LDA run on Pbca Hf₀.₅Zr₀.₅O₂ doped with 3.12% Si on the cation sublattice plus 1.56% uncompensated vacancies on the O sublattice, unstressed, disorder represented by a single Zr₁₆Hf₁₅SiO₆₃ quasirandom cell (remark: not checked against measurements) finished: pseudocubic short-axis length = 4.954 angstrom, middle pseudocubic lattice parameter = 4.998 angstrom, pseudocubic long-axis length = 5.181 angstrom